Q: What does r2SCAN meta-GGA give for CoRhPd (space group I4mm)?
A: The magnetic moment at the Co site is 2.28 μ_B, the magnetic moment at the Rh site is 0.94 μ_B and the magnetic moment at the Pd site is 0.37 μ_B.